RbLaSnBr6 [P312] | r2SCAN meta-GGA (remark: without LO-TO splitting) | highest Γ-point phonon frequency 164 cm^-1
Hf3N [P6322] | HSEsol | N(E) within ~0.2 eV of EF 0.184 states/eV per atom | Voigt–Reuss–Hill shear modulus 92.88 GPa | E_Hill 236.1 GPa | elastic constant C11 290.6 GPa | elastic constant C12 122.1 GPa | elastic constant C13 96.78 GPa
Pd₂PtSn [P4/mmm] | HSE06 hybrid DFT | ΔHf -0.65 eV per atom
Hg2Zn4SeTe5 [P3m1] | SOGGA | ΔHf -0.27 eV per atom